First-principles data

Calculations on acetic acid on clean Ni(111) (molecular adsorption, coverage 1.20 nm⁻²) with r2SCAN+rVV10 yield a min. d(O–Ni), adsorbate O to surface Ni of 1.99 angstrom, a largest adsorption-induced change in C-O bond length of -0.043 angstrom, a largest adsorption-induced change in O-H bond length of 0.036 angstrom and a largest change in C–C bond distance upon adsorption of -0.006 angstrom.